Within PET-OMAD-S (machine-learned potential), trigonal CaScPt$_2$Ga$_2$ in P-3m1 (remark: without LO-TO splitting) is found to have a highest phonon wavenumber at q = 0 (without LO–TO splitting) of 231 cm-1. V$_\text{In}^{×}$ in cubic V$_6$MnIn in Pm-3 (periodic cell with 32 atoms) was studied in HSE06, where its DOS within ~0.4 eV of E$_F$ equals 0.849 states/eV per atom. Ga$_\text{Ge}$ in monoclinic Pd$_6$Cu$_2$Ge in C2/m (1 of 4 replaced) was studied in r2SCAN, where its DOS within ~0.4 eV of E$_F$ equals 0.530 states/eV per atom. Within r2SCAN, V$_\text{Nb}^{×}$ in monoclinic LaHfNbN$_3$ in P2$_1$/m (periodic cell with 24 atoms) is found to have a DOS within ~0.4 eV of E$_F$ of 0.243 states/eV per atom. Within r2SCAN+SOC, monoclinic Ba$_2$SnTe$_3$ in C2/c (remark: doubtful: it includes the strain energy of another functional's geometry) is found to have a formation enthalpy of -1.4 eV per atom. Within PBEsol, a trigonal UCu$_2$As$_2$(11-20) slab in P-3m1 (4.0 Å thick film) is found to have a calculated VBM–CBM gap of 0.0 eV. Within r2SCAN, a monoclinic KAsF$_6$(0 1 0) slab in C2/m (11.5 Å thick film) is found to have an E$_{vac}$ − E$_{CBM}$ of 3.3 eV. Within TM, tetragonal Pt$_2$CuGa in I4/mmm is found to have a DOS within ~0.4 eV of E$_F$ of 0.267 states/eV per atom.